DFT results

[PBEsol on rescaled r2SCAN geometries] Al2Cu (I4/mcm, #140), hydrogen trapped by the copper vacancy, hydrogen with 2 Al in its first coordination shell (remark: not checked against measurements; a site further from the vacancy may bind it more): binding energy of interstitial H to the vacancy (positive if they attract, without zero-point energy) = -0.01 eV, binding energy of interstitial H to the vacancy (positive if they attract, with zero-point energy from r2SCAN) = -0.01 eV
[RPBE on rescaled r2SCAN geometries] Si2V (P6_222, #180), one H atom captured by the V monovacancy, 1 V and 2 Si around the hydrogen atom (remark: not checked against measurements): binding energy of interstitial H to the vacancy (positive if they attract, without zero-point energy) = 0.44 eV, binding energy of interstitial H to the vacancy (positive if they attract, with zero-point energy from r2SCAN) = 0.47 eV
[PBEsol on rescaled r2SCAN geometries] AlOs (Pm-3m, #221), hydrogen trapped by the aluminum vacancy, 1 Os and 3 Al around H, after a single Os atom has migrated from its regular site to one normally occupied by Al (remark: not checked against measurements; the lone vacancy reconstructs, with one Os atom moved from its own site to a site of Al): binding energy of interstitial H to the vacancy (positive if they attract, without zero-point energy) = 0.87 eV, binding energy of interstitial H to the vacancy (positive if they attract, with zero-point energy from r2SCAN) = 0.92 eV
[PBEsol on rescaled r2SCAN geometries] NTa2 (P-31m, #162), hydrogen trapped by the nitrogen vacancy, energetically preferred N site, 6 Ta in the coordination shell of H (remark: not checked against measurements): binding energy of interstitial H to the vacancy (positive if they attract, without zero-point energy) = 0.63 eV, binding energy of interstitial H to the vacancy (positive if they attract, with zero-point energy from r2SCAN) = 0.62 eV
[RPBE on rescaled r2SCAN geometries] WC (P-6m2), H trapped at a vacancy of W, H next to 1 C (remark: not checked against measurements): binding energy of interstitial H to the vacancy (positive if they attract, without zero-point energy) = 0.92 eV, binding energy of interstitial H to the vacancy (positive if they attract, with zero-point energy from r2SCAN) = 0.95 eV
[RPBE on rescaled r2SCAN geometries] NTa (P-6m2, #187), hydrogen trapped by the tantalum vacancy, 2 Ta and 4 N around the hydrogen atom (remark: not checked against measurements): binding energy of interstitial H to the vacancy (positive if they attract, without zero-point energy) = 1.24 eV, binding energy of interstitial H to the vacancy (positive if they attract, with zero-point energy from r2SCAN) = 1.28 eV
[DFT-r2SCAN] NNb (P-6m2, #187), hydrogen trapped by the niobium vacancy, 2 Nb and 4 N around the hydrogen atom (remark: not checked against measurements): binding energy of interstitial H to the vacancy (positive if they attract, without zero-point energy) = 0.66 eV, binding energy of interstitial H to the vacancy (positive if they attract, with zero-point energy) = 0.70 eV
[PBEsol on rescaled r2SCAN geometries] AlRu (Pm-3m, #221), hydrogen trapped by the ruthenium vacancy, hydrogen with 1 Ru in its first coordination shell (remark: not checked against measurements): binding energy of interstitial H to the vacancy (positive if they attract, without zero-point energy) = 0.54 eV, binding energy of interstitial H to the vacancy (positive if they attract, with zero-point energy from r2SCAN) = 0.60 eV
[DFT-r2SCAN] Al2Pt (Fm-3m, #225), hydrogen trapped by the platinum vacancy, hydrogen with 2 Al in its first coordination shell (remark: not checked against measurements): binding energy of interstitial H to the vacancy (positive if they attract, without zero-point energy) = 0.64 eV, binding energy of interstitial H to the vacancy (positive if they attract, with zero-point energy) = 0.65 eV
[PBEsol on rescaled r2SCAN geometries] V (Im-3m, #229), bound vacancy–hydrogen pair, hydrogen with 5 V in its first coordination shell (remark: run without spin, though r2SCAN would give the crystal moments): binding energy of interstitial H to the vacancy (positive if they attract, without zero-point energy) = 0.38 eV, binding energy of interstitial H to the vacancy (positive if they attract, with zero-point energy from r2SCAN) = 0.45 eV
[PBEsol on rescaled r2SCAN geometries] RuTi (Pm-3m), H trapped at a vacancy of Ti, H next to 2 Ru and 2 Ti (remark: not checked against measurements): binding energy of interstitial H to the vacancy (positive if they attract, without zero-point energy) = 0.93 eV
[RPBE on rescaled r2SCAN geometries] AlSc (Pm-3m, #221), hydrogen trapped by the aluminum vacancy, 1 Al and 4 Sc around the hydrogen atom (remark: not checked against measurements): binding energy of interstitial H to the vacancy (positive if they attract, without zero-point energy) = 0.59 eV, binding energy of interstitial H to the vacancy (positive if they attract, with zero-point energy from r2SCAN) = 0.58 eV
[DFT-r2SCAN] Al3Sc (Pm-3m, #221), hydrogen trapped by the aluminum vacancy, 1 Al and 2 Sc around the hydrogen atom (remark: not checked against measurements): binding energy of interstitial H to the vacancy (positive if they attract, without zero-point energy) = 0.64 eV, binding energy of interstitial H to the vacancy (positive if they attract, with zero-point energy) = 0.66 eV
[DFT-r2SCAN] NV (P-6m2, #187), hydrogen trapped by the nitrogen vacancy, 6 V and 8 N around the hydrogen atom (remark: not checked against measurements): binding energy of interstitial H to the vacancy (positive if they attract, without zero-point energy) = 0.96 eV, binding energy of interstitial H to the vacancy (positive if they attract, with zero-point energy) = 1.09 eV
[r2SCAN+rVV10 on rescaled r2SCAN geometries] TiSi2 (Fddd), H trapped at a vacancy of Ti, H next to 2 Si and 1 Ti (remark: not checked against measurements): binding energy of interstitial H to the vacancy (positive if they attract, without zero-point energy) = 0.25 eV, binding energy of interstitial H to the vacancy (positive if they attract, with zero-point energy from r2SCAN) = 0.29 eV
[PBEsol on rescaled r2SCAN geometries] ZrSi2 (Cmcm), H trapped at a vacancy of Zr, H next to 1 Si and 1 Zr (remark: not checked against measurements; it has a very soft mode at the vacancy, so its vibrations are rough): binding energy of interstitial H to the vacancy (positive if they attract, with zero-point energy from r2SCAN) = 0.45 eV
[r2SCAN+rVV10 on rescaled r2SCAN geometries] Pt (Fm-3m, #225), bound vacancy–hydrogen pair, hydrogen with 3 Pt in its first coordination shell (remark: run without spin, though r2SCAN would give the crystal moments): binding energy of interstitial H to the vacancy (positive if they attract, without zero-point energy) = 0.57 eV, binding energy of interstitial H to the vacancy (positive if they attract, with zero-point energy from r2SCAN) = 0.59 eV
[PBEsol on rescaled r2SCAN geometries] RhSi (Pnma, #62), hydrogen trapped by the silicon vacancy, hydrogen with 3 Rh in its first coordination shell (remark: not checked against measurements): binding energy of interstitial H to the vacancy (positive if they attract, without zero-point energy) = 1.14 eV, binding energy of interstitial H to the vacancy (positive if they attract, with zero-point energy from r2SCAN) = 1.14 eV
[RPBE on rescaled r2SCAN geometries] Ta2C (P-3m1), H trapped at a vacancy of C, H next to 6 Ta (remark: not checked against measurements): binding energy of interstitial H to the vacancy (positive if they attract, without zero-point energy) = 0.32 eV, binding energy of interstitial H to the vacancy (positive if they attract, with zero-point energy from r2SCAN) = 0.45 eV
[RPBE on rescaled r2SCAN geometries] MoC (P-6m2), H trapped at a vacancy of Mo, H next to 1 C (remark: not checked against measurements): binding energy of interstitial H to the vacancy (positive if they attract, without zero-point energy) = 0.93 eV, binding energy of interstitial H to the vacancy (positive if they attract, with zero-point energy from r2SCAN) = 0.95 eV